DFT results

crystal  space group  system  theory  result  measured
FePd  R-3m  -  DFT-PBE  N(E) within ~0.2 eV of E_F 0.921 states/eV per atom; mean Fermi velocity ⟨v_F⟩ 3.655 10⁵ m/s; spin polarization near E_F -69.41 %; highest spin moment of any atom 2.914 μ_B  FePd (CuAu (L1_0) type, ordered, P4/mmm): ordered moment 2.9 μB (for Fe, extrapolated to 0 K, neutron diffraction and magnetization)
NiRuSi2  P4/mmm  (110) slab, 8.2 Å film  DFT-PBE  N(E) within ~0.2 eV of E_F 0.572 states/eV per atom  -
Al3CuGd  I4mm  -  DFT-PBEsol  N(E) within ~0.2 eV of E_F 0.277 states/eV per atom; spin polarization near E_F -15.59 %; highest spin moment of any atom 6.821 μ_B  -
Ag3As  P63/mmc  -  DFT-r2SCAN  N(E) within ~0.2 eV of E_F 0.304 states/eV per atom  -